Simulation summary

Within SCAN+rVV10, neutral antisite aluminum on the phosphorus sublattice (next to 3 Al and 1 Ga) in Al2Ga2NP3 (space group R3m) (relative to the pure elements, supercell of 32 atoms) (remark: doubtful: it includes the strain energy of another functional's geometry) is found to have a defect formation enthalpy ΔHf of 3.90 eV.
P substituting for N (site 2 of 2) in Ta2N (space group P-31m) (1 in 9) was studied in TM (remark: doubtful: it includes the strain energy of another functional's geometry), where its substitutional energy equals 3.00 eV.
Within hybrid DFT (HSE06), intermetallic ZrNbMoIr (space group F-43m) is found to have a N(E) within ~0.4 eV of EF of 0.307 states/eV per atom, a modulus of rigidity (Hill average) of 107.3 GPa, a modulus of elasticity (Hill average) of 278.4 GPa, a single-crystal elastic constant C11 of 438.8 GPa, a single-crystal elastic constant C12 of 124.2 GPa and a single-crystal elastic constant C44 of 82.66 GPa.
Within DFT-PBEsol, a substitutional arsenic impurity at the silicon site (5-fold site) in lanthanum platinum copper silicide (La2Pt4CuSi3) (space group C222) (on 1 of 9 sublattice sites) is found to have a N(E) within ~0.4 eV of EF of 0.513 states/eV per atom.
Within HSE12s, NpB12 (space group Fm-3m) is found to have a theoretical band gap of 0.00 eV.
intermetallic CrPd4Au4 (space group I4/mmm) was studied in DFT-PBEsol (remark: not the ground state), where its transverse acoustic velocity vT in polycrystalline form equals 1.896 km s⁻¹ and its Debye temperature ΘD from the average sound velocity equals 255.2 K.
Within MACE-MPA-0 (machine-learned potential), intermetallic Mg3PtPd2 (space group P4/mmm) (remark: doubtful: it relaxed to a cell whose proportions differ from the given one's by over 8%) is found to have a single-crystal elastic constant C44 of 61.92 GPa and a polycrystalline Poisson's ratio ν (Hill average) of 0.359.
Within DFT-PBEsol, the (11-20) ordered Cd0.8Zn0.2Se0.4Te0.6 surface (space group R3m) (6.6-Å-thick slab) is found to have an E_vac − E_CBM of 3.92 eV.
Within GAM, Pt substituting for Mg in MgMoN2 (space group P63/mmc) (1 in 8) is found to have a substitutional energy of 5.74 eV.
Within hybrid DFT (HSE06), a substitutional sulfur impurity at the antimony site in GaCdSbSe (space group R3m) (on 1 of 13 sublattice sites) (remark: doubtful) is found to have a substitutional energy of 0.21 eV.
Within DFT-PBEsol, a substitutional germanium impurity at the iron site in cubic FeSrO3 (25% Ge substitution) is found to have a N(E) within ~0.4 eV of EF of 0.274 states/eV per atom, a near-EF spin polarization of -31.66 %, a total spin moment per cell of 10.44 μB and a maximum atom-resolved spin moment of 2.741 μB.
Within DFT-PBEsol, Ga4AlAs3Sb2 (space group R3m) is found to have a single-crystal elastic constant C44 of 31.15 GPa, a polycrystalline Poisson's ratio ν (Hill average) of 0.263, a calculated Vickers hardness (empirical relation) of 5.101 GPa, a longitudinal wave speed cL in a polycrystal of 4.537 km s⁻¹, a transverse acoustic velocity vT in polycrystalline form of 2.571 km s⁻¹ and a Debye temperature ΘD from the average sound velocity of 290.5 K.